DFT results

Calculations on a (110)-oriented surface of ScHfZnIn [P4mm, No. 99] (4.5-Å-thick slab) with r²SCAN yield an E_surf of 1.41 J/m^2.

Calculations on the (100) surface of BaSr8Ca4 [I4/m] (7.4 Å film) with HSE06 (remark: doubtful: it includes the strain energy of another functional's geometry) yield an E_surf of 0.41 J/m^2.

Calculations on a (11-20)-oriented surface of BaSrPt [P3m1, No. 156] (4.4-Å-thick slab) with HSE03 (remark: doubtful: it includes the strain energy of another functional's geometry) yield an E_surf of 0.49 J/m^2.

Calculations on the (010) surface of Sr3Ga4 [Immm] (4.7 Å film) with r²SCAN yield an E_surf of 0.72 J/m^2.

With optPBE-vdW, we obtain for a (010)-oriented surface of Ru2PtAl3 [Cmmm, No. 65] (12.6-Å-thick slab) (remark: doubtful: it includes the strain energy of another functional's geometry) an E_surf of 2.34 J/m^2.

Calculations on the (10-10) surface of CrRh2 [P-62m] (12.2 Å film) with GGA-PBEsol yield an E_surf of 2.70 J/m^2.

With LDA, we obtain for a (100)-oriented surface of LaIr2SnSb [P4/nmm, No. 129] (8.8-Å-thick slab) (remark: doubtful: it includes the strain energy of another functional's geometry) an E_surf of 1.21 J/m^2.

With GGA-PBEsol, we obtain for the (100) surface of Rh4CoNi5 [C2/m] (6.4 Å film) an E_surf of 2.63 J/m^2.

Calculations on a (001)-oriented surface of HfCoSi [Pnma, No. 62] (10.5-Å-thick slab) with GGA-PBEsol yield an E_surf of 2.94 J/m^2.

With r²SCAN, we obtain for a (11-20)-oriented surface of Cd3ZnSTe3 [R3m, No. 160] (6.6-Å-thick slab) an E_surf of 0.30 J/m^2.

Calculations on a (010)-oriented surface of Sc2AlNbO7 [Cm, No. 8] (8.9-Å-thick slab) with r²SCAN yield an E_surf of 1.31 J/m^2.

With HISS, we obtain for a (010)-oriented surface of Cd5SeTe4 [Imm2, No. 44] (11.3-Å-thick slab) (remark: doubtful: it includes the strain energy of another functional's geometry) an E_surf of 0.30 J/m^2.

With r²SCAN, we obtain for a (010)-oriented surface of Pb4SnS3Se2 [Cm, No. 8] (4.2-Å-thick slab) an E_surf of 0.19 J/m^2.

With MACE-MPA-0 (machine-learned potential), we obtain for a (010)-oriented surface of ZrTaC2 [C2/m, No. 12] (6.4-Å-thick slab) an E_surf of 2.93 J/m^2.

Calculations on a (100)-oriented surface of La2PtGa [P21/m, No. 11] (11.4-Å-thick slab) with MACE-MPA-0 (machine-learned potential) yield an E_surf of 0.72 J/m^2.

With r2SCAN+SOC, we obtain for a (11-20)-oriented surface of AuIn2SnBi [P3m1, No. 156] (4.5-Å-thick slab) (remark: doubtful: it includes the strain energy of another functional's geometry) an E_surf of 0.41 J/m^2.